DFT results

crystal & symmetry & case & functional & remark & result \\
\hline
ordered Cs0.25K0.75(1 1 0) & P4/mmm & d_slab = 15.1 Å & PBEsol & - & mean nearest-neighbour (NN) spacing 4.586 angstrom; vertical distance between the film's topmost and bottommost nuclei 12.57 angstrom; separation of the closest pair of atoms 4.478 angstrom \\
NbTaPdS6 & Cm & neutral S vacancy (site 1 of 6), 27 atoms per supercell, pure elements as reference & PBE+D3(BJ) & - & E_f 2.7 eV \\
NbTa2C2Si(1 1 0) & I4mm & d_slab = 8.7 Å & r²SCAN+rVV10 & - & WF 4.4 eV \\
Mo2W2Ta(1 0 0) & C2/m & d_slab = 12.9 Å & PBEsol & - & surface energy σ 3.8 J m-2 \\
ordered W0.25Mo0.75S1.25Se0.75 & Cm & Sb incorporated on the Mo sublattice (site 1 of 3), 1 of 6 replaced & PBE0 & doubtful: the step to a band edge, which was taken from another method's bands, may not hold here & calculated gap between the highest occupied and lowest unoccupied levels 0.000 eV \\
aluminum tantalate (AlTaO4) & C2/m & neutral Al vacancy, 36 atoms per supercell, pure elements as reference & PBEsol & - & E_f 13.2 eV \\
Mo5W & P4/mmm & neutral C interstitial, 24-atom supercell & WC & - & DOS near E_F (about ±0.4 eV) 0.647 states/eV per atom \\
In5AlAs6 & Cm & - & PET-OMAD-S (machine-learned potential) & - & modulus of rigidity (Hill average) 26.14 GPa; E_Hill 67.69 GPa; VRH Poisson's ratio 0.295; empirical Vickers hardness estimate 3.947 GPa; longitudinal wave speed c_L in a polycrystal 4.106 km s⁻¹; transverse elastic wave velocity in the polycrystal 2.215 km s⁻¹ \\